Calculated properties

3C-carborundum, substitutional tin on the carbon site (Sn<sub>C</sub>), charge +2, 2 unpaired electrons; r2SCAN (remark: rough, as its electronic state depends on the k-points); shortest Sn–Si interatomic distance: 2.29 Å; radial force constant of the shortest Sn–Si pair: 18.1 eV/Å²; distance from Sn to each of its 2nd to 4th closest Si neighbours: 2.35 Å; bond-stretching force constant between tin and each of its 2nd to 4th closest silicon atoms: 11.6 eV/Å²